Relaxed structures from a DFT study of SiMe2(NMe2)2 adsorbed on bare monoclinic HfO2(001)

They can include metastable forms and reference structures, such as a clean host or a free molecule. Learned potentials proposed many of the starting structures, and made any amorphous part.

A slab (C6H18Hf32N2O64Si), relaxed in r2SCAN+rVV10 with the first 24 atoms held:
123
Lattice="10.179 0 0 0 10.3684 0 0 0 31" pbc="T T F"
O 4.043 3.686 5
O 9.132 3.686 5
O 4.043 8.87 5
O 9.132 8.87 5
O 1.29 1.035 5.263
O 6.38 1.035 5.263
O 1.29 6.219 5.263
O 6.38 6.219 5.263
Hf 2.806 4.949 5.895
Hf 7.896 4.949 5.895
Hf 2.806 10.133 5.895
Hf 7.896 10.133 5.895
Hf 0.106 2.399 6.099
Hf 5.196 2.399 6.099
Hf 0.106 7.583 6.099
Hf 5.196 7.583 6.099
O 1.55 3.67 6.667
O 6.64 3.67 6.667
O 1.55 8.854 6.667
O 6.64 8.854 6.667
O 3.633 1.3 6.998
O 8.723 1.3 6.998
O 3.633 6.484 6.998
O 8.723 6.484 6.998
O 3.935 3.97 7.549
O 9.012 3.963 7.622
O 3.926 9.139 7.583
O 9.015 9.161 7.597
O 0.874 1.594 7.988
O 5.968 1.596 7.967
O 0.87 6.777 8.007
O 5.965 6.787 7.984
Hf 2.485 2.8 8.445
Hf 7.551 2.8 8.482
Hf 2.46 8.005 8.477
Hf 7.56 7.993 8.47
Hf 4.77 0.214 8.803
Hf 9.821 0.253 8.824
Hf 4.732 5.422 8.795
Hf 9.847 5.407 8.853
O 1.211 4.126 9.323
O 6.344 4.211 9.268
O 6.33 9.333 9.305
O 1.214 9.371 9.297
O 3.219 1.299 9.694
O 8.271 1.293 9.707
O 3.169 6.484 9.737
O 8.277 6.494 9.751
O 3.627 3.85 10.07
O 3.559 9.015 10.182
O 8.677 9.022 10.213
O 8.7 3.869 10.288
O 5.618 1.02 10.571
O 0.472 1.051 10.697
O 0.44 6.167 10.702
O 5.518 6.194 10.652
Hf 2.092 4.921 11.097
Hf 7.123 4.997 11.085
Hf 2.039 10.116 11.094
Hf 7.167 10.171 11.113
Hf 4.403 2.409 11.366
Hf 4.248 7.519 11.512
Hf 9.386 7.548 11.494
Hf 9.526 2.463 11.574
O 6.08 3.514 11.869
O 0.751 8.79 11.945
O 5.753 8.92 11.953
O 0.894 3.666 12.107
O 2.912 1.246 12.267
O 8.038 1.286 12.34
O 2.726 6.383 12.389
O 7.815 6.481 12.393
O 3.398 3.847 12.614
O 3.083 9.061 12.84
O 8.163 9.139 12.888
O 5.292 1.503 13.175
O 8.309 3.97 13.181
O 5.087 6.763 13.297
O 0.01 6.712 13.423
O 0.184 1.687 13.475
Hf 2.023 2.61 13.732
Hf 6.686 2.802 13.814
Hf 1.524 8.017 13.849
Hf 6.504 8.078 13.758
Hf 4.111 0.115 13.906
Hf 9.059 0.292 14.023
Hf 3.747 5.329 14.129
Hf 8.712 5.695 14.191
O 5.478 4.165 14.556
O 0.312 9.362 14.7
O 5.477 9.367 14.799
O 2.891 1.214 14.908
O 2.294 4.142 14.901
O 2.742 6.938 14.949
O 7.765 1.448 14.959
O 7.568 6.983 15.032
H 10.064 3.333 15.433
H 1.012 5.574 15.831
C 9.596 3.603 16.382
N 9.191 5.033 16.364
H 10.145 6.941 16.364
H 8.723 2.962 16.498
C 0.228 5.89 16.522
H 4.577 5.252 16.633
H 5.661 6.657 16.76
H 5.322 3.116 16.979
H 0.142 3.405 17.175
H 7.813 7.805 17.24
C 5.344 5.737 17.252
N 6.45 4.821 17.442
H 0.649 5.8 17.53
H 6.833 2.778 17.826
C 5.998 3.475 17.763
Si 8.033 5.378 17.751
C 8.048 7.198 18.113
H 4.847 5.997 18.197
H 9.016 7.515 18.507
H 5.455 3.444 18.719
H 7.3 7.402 18.883
H 8.689 3.365 19.116
C 8.755 4.45 19.204
H 9.803 4.704 19.38
H 8.197 4.738 20.099

A slab (C6H18Hf32N2O64Si), relaxed in r2SCAN+rVV10 with the first 24 atoms held:
123
Lattice="10.179 0 0 0 10.3684 0 0 0 31" pbc="T T F"
O 4.043 3.686 5
O 9.132 3.686 5
O 4.043 8.87 5
O 9.132 8.87 5
O 1.29 1.035 5.263
O 6.38 1.035 5.263
O 1.29 6.219 5.263
O 6.38 6.219 5.263
Hf 2.806 4.949 5.895
Hf 7.896 4.949 5.895
Hf 2.806 10.133 5.895
Hf 7.896 10.133 5.895
Hf 0.106 2.399 6.099
Hf 5.196 2.399 6.099
Hf 0.106 7.583 6.099
Hf 5.196 7.583 6.099
O 1.55 3.67 6.667
O 6.64 3.67 6.667
O 1.55 8.854 6.667
O 6.64 8.854 6.667
O 3.633 1.3 6.998
O 8.723 1.3 6.998
O 3.633 6.484 6.998
O 8.723 6.484 6.998
O 3.934 3.971 7.551
O 9.01 3.964 7.623
O 3.926 9.14 7.585
O 9.016 9.161 7.593
O 0.875 1.594 7.986
O 5.965 1.594 7.968
O 0.869 6.777 8.007
O 5.967 6.782 7.985
Hf 2.486 2.798 8.447
Hf 7.551 2.796 8.48
Hf 2.46 8.005 8.478
Hf 7.562 7.991 8.467
Hf 4.767 0.215 8.808
Hf 9.823 0.252 8.821
Hf 4.729 5.422 8.797
Hf 9.848 5.407 8.854
O 1.212 4.125 9.324
O 6.333 4.197 9.276
O 6.326 9.328 9.304
O 1.215 9.371 9.298
O 3.217 1.298 9.694
O 8.265 1.283 9.693
O 3.169 6.485 9.736
O 8.274 6.49 9.751
O 3.629 3.85 10.073
O 3.559 9.018 10.184
O 8.68 9.014 10.201
O 8.696 3.863 10.288
O 5.618 1.021 10.582
O 0.473 1.056 10.693
O 0.44 6.168 10.701
O 5.517 6.194 10.658
Hf 2.092 4.923 11.096
Hf 7.116 4.986 11.08
Hf 2.037 10.12 11.095
Hf 7.173 10.166 11.103
Hf 4.418 2.42 11.378
Hf 4.253 7.529 11.516
Hf 9.382 7.546 11.494
Hf 9.525 2.465 11.583
O 6.088 3.519 11.907
O 0.743 8.793 11.945
O 5.748 8.938 11.964
O 0.895 3.672 12.112
O 2.925 1.25 12.267
O 8.053 1.261 12.318
O 2.727 6.389 12.388
O 7.819 6.451 12.395
O 3.397 3.854 12.613
O 3.079 9.062 12.84
O 8.17 9.108 12.861
O 5.285 1.544 13.216
O 8.319 3.933 13.197
O 5.078 6.792 13.309
O 0.02 6.693 13.425
O 0.195 1.678 13.466
Hf 2.025 2.607 13.728
Hf 1.523 8.009 13.849
Hf 6.502 8.093 13.771
Hf 4.112 0.12 13.901
Hf 6.684 2.826 13.879
Hf 9.078 0.263 13.986
Hf 3.731 5.341 14.118
Hf 8.703 5.686 14.173
O 5.492 4.254 14.569
O 0.319 9.348 14.7
O 5.477 9.386 14.808
O 2.882 1.203 14.908
O 7.776 1.387 14.919
O 2.317 4.129 14.909
O 2.718 6.925 14.965
O 7.608 7.016 15.014
H 0.452 3.787 15.716
H 9.15 2.776 15.913
H 0.473 6.066 16.074
C 9.738 3.599 16.317
N 8.916 4.84 16.354
H 5.769 6.048 16.556
H 4.922 2.193 16.742
C 9.823 5.949 16.79
H 4.822 3.938 16.894
H 9.272 6.884 16.876
H 6.969 1.04 17.269
C 5.284 3.052 17.317
N 6.745 3.125 17.25
H 10.105 3.341 17.317
C 6.339 6.04 17.483
Si 7.536 4.633 17.55
H 6.843 7.004 17.562
H 0.123 5.707 17.742
C 7.306 1.908 17.839
H 8.394 1.911 17.813
H 5.646 5.945 18.323
H 4.939 2.922 18.354
H 6.987 1.792 18.885
C 8.349 4.615 19.237
H 9.184 3.92 19.335
H 8.698 5.606 19.533
H 7.592 4.309 19.964

A slab (C6H18Hf32N2O64Si), relaxed in r2SCAN+rVV10 with the first 24 atoms held:
123
Lattice="10.179 0 0 0 10.3684 0 0 0 31" pbc="T T F"
O 4.043 3.686 5
O 9.132 3.686 5
O 4.043 8.87 5
O 9.132 8.87 5
O 1.29 1.035 5.263
O 6.38 1.035 5.263
O 1.29 6.219 5.263
O 6.38 6.219 5.263
Hf 2.806 4.949 5.895
Hf 7.896 4.949 5.895
Hf 2.806 10.133 5.895
Hf 7.896 10.133 5.895
Hf 0.106 2.399 6.099
Hf 5.196 2.399 6.099
Hf 0.106 7.583 6.099
Hf 5.196 7.583 6.099
O 1.55 3.67 6.667
O 6.64 3.67 6.667
O 1.55 8.854 6.667
O 6.64 8.854 6.667
O 3.633 1.3 6.998
O 8.723 1.3 6.998
O 3.633 6.484 6.998
O 8.723 6.484 6.998
O 3.917 3.968 7.61
O 9.014 3.966 7.591
O 3.923 9.15 7.605
O 9.021 9.152 7.575
O 0.87 1.609 7.989
O 5.957 1.603 7.993
O 0.878 6.787 7.984
O 5.966 6.778 7.984
Hf 2.457 2.816 8.483
Hf 7.553 2.812 8.469
Hf 2.454 8.013 8.487
Hf 7.564 7.994 8.454
Hf 4.747 0.236 8.826
Hf 9.822 0.242 8.812
Hf 4.737 5.433 8.819
Hf 9.843 5.419 8.81
O 1.224 4.163 9.31
O 6.304 4.165 9.297
O 1.235 9.394 9.281
O 6.328 9.368 9.27
O 3.185 1.31 9.734
O 8.264 1.318 9.723
O 3.207 6.518 9.732
O 8.309 6.512 9.703
O 8.666 3.853 10.204
O 3.589 9.059 10.24
O 8.7 9.061 10.155
O 3.564 3.838 10.261
O 0.495 6.197 10.623
O 5.555 6.186 10.645
O 0.437 1.02 10.656
O 5.521 0.982 10.686
Hf 7.099 4.911 11.103
Hf 7.136 10.12 11.09
Hf 2.065 10.223 11.109
Hf 2.024 4.924 11.153
Hf 9.469 7.597 11.411
Hf 4.272 2.333 11.533
Hf 9.408 2.391 11.493
Hf 4.324 7.552 11.471
O 5.946 8.728 11.906
O 0.928 8.781 11.911
O 0.78 3.613 11.993
O 5.855 3.585 11.981
O 7.94 1.195 12.348
O 7.97 6.412 12.271
O 2.73 1.314 12.365
O 2.871 6.387 12.365
O 8.338 9.032 12.811
O 8.197 3.867 12.877
O 3.118 3.88 13.043
O 3.284 9.059 13.061
O 0.156 6.77 13.211
O 5.221 1.476 13.346
O 5.249 6.673 13.279
O 0.098 1.559 13.362
Hf 6.875 7.786 13.695
Hf 6.632 2.817 13.846
Hf 1.583 8.035 13.811
Hf 9.117 5.397 13.91
Hf 8.982 0.247 14.014
Hf 1.591 2.756 13.966
Hf 3.939 5.453 14.073
Hf 4.33 10.328 14.249
O 0.389 4.269 14.549
O 5.985 9.259 14.627
O 0.335 9.355 14.613
O 5.47 4.168 14.716
O 7.912 6.579 14.926
O 2.919 1.344 14.992
O 7.809 1.558 14.95
O 2.744 6.79 14.955
H 3.476 3.777 16.074
H 2.013 4.858 16.06
N 1.61 2.792 16.318
H 6.305 0.046 16.54
H 5.487 1.613 16.451
C 2.476 3.971 16.502
N 4.184 10.296 16.491
Si 2.639 1.195 16.696
H 9.761 2.348 16.738
H 3.337 8.376 16.817
H 1.412 9.357 16.846
C 5.439 0.607 16.884
H 0.021 4.04 16.925
H 0.298 0.317 16.954
H 5.088 8.465 17.014
C 0.373 3.018 17.074
C 4.149 9.002 17.183
C 1.3 10.366 17.235
H 2.656 4.198 17.558
H 5.498 0.723 17.968
H 0.531 2.863 18.148
C 3.33 1.887 18.332
H 4.163 2.587 18.272
H 4.025 9.143 18.264
H 1.326 10.306 18.328
H 2.52 2.391 18.863
H 3.65 1.053 18.961

A slab (C6H18Hf32N2O64Si), relaxed in r2SCAN+rVV10 with the first 24 atoms held:
123
Lattice="10.179 0 0 0 10.3684 0 0 0 31" pbc="T T F"
O 4.043 3.686 5
O 9.132 3.686 5
O 4.043 8.87 5
O 9.132 8.87 5
O 1.29 1.035 5.263
O 6.38 1.035 5.263
O 1.29 6.219 5.263
O 6.38 6.219 5.263
Hf 2.806 4.949 5.895
Hf 7.896 4.949 5.895
Hf 2.806 10.133 5.895
Hf 7.896 10.133 5.895
Hf 0.106 2.399 6.099
Hf 5.196 2.399 6.099
Hf 0.106 7.583 6.099
Hf 5.196 7.583 6.099
O 1.55 3.67 6.667
O 6.64 3.67 6.667
O 1.55 8.854 6.667
O 6.64 8.854 6.667
O 3.633 1.3 6.998
O 8.723 1.3 6.998
O 3.633 6.484 6.998
O 8.723 6.484 6.998
O 3.935 3.971 7.55
O 9.012 3.964 7.62
O 3.926 9.139 7.584
O 9.016 9.161 7.595
O 0.874 1.594 7.988
O 5.966 1.595 7.968
O 0.87 6.776 8.007
O 5.966 6.785 7.986
Hf 2.485 2.799 8.444
Hf 7.552 2.798 8.48
Hf 2.461 8.003 8.477
Hf 7.561 7.991 8.468
Hf 4.769 0.214 8.806
Hf 9.822 0.252 8.823
Hf 4.732 5.421 8.798
Hf 9.847 5.406 8.852
O 1.212 4.126 9.321
O 6.34 4.205 9.271
O 6.328 9.329 9.304
O 1.214 9.37 9.297
O 3.217 1.298 9.694
O 8.267 1.286 9.7
O 3.17 6.484 9.737
O 8.275 6.489 9.753
O 3.626 3.849 10.07
O 3.558 9.015 10.185
O 8.679 9.015 10.206
O 8.699 3.863 10.279
O 5.615 1.016 10.579
O 0.469 1.05 10.696
O 0.439 6.166 10.701
O 5.518 6.191 10.66
Hf 2.092 4.922 11.094
Hf 7.125 4.987 11.084
Hf 2.035 10.114 11.095
Hf 7.17 10.167 11.106
Hf 4.403 2.41 11.368
Hf 4.253 7.524 11.516
Hf 9.382 7.543 11.495
Hf 9.523 2.465 11.577
O 6.075 3.515 11.879
O 0.746 8.786 11.945
O 5.752 8.927 11.959
O 0.896 3.666 12.106
O 2.913 1.246 12.267
O 8.037 1.278 12.328
O 2.73 6.382 12.389
O 7.814 6.464 12.398
O 3.398 3.849 12.614
O 3.078 9.06 12.844
O 8.167 9.127 12.872
O 5.277 1.532 13.198
O 8.311 3.954 13.154
O 5.079 6.786 13.313
O 0.013 6.697 13.423
O 0.184 1.684 13.468
Hf 2.021 2.605 13.728
Hf 6.684 2.818 13.828
Hf 1.514 8.015 13.85
Hf 6.506 8.088 13.769
Hf 4.108 0.118 13.905
Hf 9.063 0.282 14.003
Hf 3.731 5.339 14.119
Hf 8.704 5.681 14.182
O 5.511 4.232 14.57
O 0.308 9.359 14.697
O 5.484 9.386 14.802
O 2.877 1.202 14.907
O 7.766 1.433 14.936
O 2.319 4.129 14.906
O 2.711 6.921 14.958
O 7.605 7.008 15.017
H 0.427 3.718 15.68
H 0.52 6.016 15.948
H 9.128 2.747 16.035
C 9.752 3.581 16.345
N 8.953 4.837 16.362
H 5.777 5.81 16.516
H 5.544 1.918 16.608
C 9.899 5.946 16.702
H 9.369 6.896 16.78
H 5.066 3.596 16.865
C 5.59 2.759 17.314
H 0.006 3.38 17.332
H 7.744 1.141 17.459
C 6.309 5.938 17.458
H 6.712 6.951 17.471
N 6.972 3.091 17.621
H 0.246 5.739 17.637
Si 7.634 4.665 17.654
C 7.659 1.945 18.198
H 5.058 2.442 18.221
H 5.601 5.833 18.284
H 8.66 2.206 18.538
H 7.102 1.562 19.063
C 8.54 4.928 19.272
H 9.452 4.34 19.39
H 8.801 5.977 19.422
H 7.863 4.64 20.081
